With DFT (PBEsol), we obtain for KIBr₂ (space group P6₃/mmc, #194) a volume of 48.2 Å³/atom. Calculations on Mg₂HgZnTe₄ (space group P4̄m2, #115) with PET-MAD-S 1.6 (machine-learned potential) yield a volume of 32.8 Å³/atom. With PET-MAD-S 1.6 (machine-learned potential), we obtain for InB₃As₄ (space group P4̄m2, #115) a volume of 16.7 Å³/atom. With HISS, we obtain for TaNb3Mo4 (space group Pmmm) (+1.6% uniaxial strain along [010]) a volume of 16.4 Å³/atom. Calculations on ordered Mg₀.₅Cd₀.₅Se (space group P4̄m2, #115) (ε_biax = +0.75% in the (100) plane) with DFT (PBEsol) yield a volume of 27.3 Å³/atom. Calculations on MgZn2Hg3S5Se (space group Cm) with DFT (LDA) yield a volume of 22.7 Å³/atom. With DFT (PBEsol), we obtain for ordered Sn₀.₂₅Si₀.₂₅Ge₀.₅ (space group P3m1, #156) (pressure: 6 GPa) a volume of 22.8 Å³/atom. Calculations on C₇Si (space group R3m, #160) with hybrid DFT (HSE06) yield a volume of 6.7 Å³/atom.